Calculated properties

r2SCAN gives NiEr₂Sb₂ (P4̄m2, tetragonal) (remark: 4f moments left out) a magnetic moment of 0.00 μB per atom.